DFT results

- clean (110) surface of tantalum, (dimethylamino)trimethylsilane adsorbed, 1.23 nm² cell, gas at 10 Pa: transition-state theory on rev-vdW-DF2//r2SCAN+rVV10 (remark: this method missed its lab check on desorption) log10 of the equilibrium fractional coverage by the intact molecule, ignoring reactions (250 °C) -5.6
- bare Mo(110), reaction AlCl3 → AlCl* + Cl* + Cl* at a full inhibitor layer of aniline (bound by aniline → C6H6N* + ½ H2; 2.6 per nm²), less one molecule per cell,, 1.54 nm² cell: rev-vdW-DF2//r2SCAN+rVV10 (remark: not checked against measurements) transition-state energy (relative to the separated reactants) -2.68 eV, activation barrier (from the adsorbed state) 0.36 eV, reaction energy (from the separated reactants to the adsorbed products) -2.89 eV